Computed values

r2SCAN+rVV10 run on Sc3AsSe6 in P-1 finished: density = 4.64 g/cm³, energy above competing phases = 5 meV/atom, cohesive energy = 4.70 eV/atom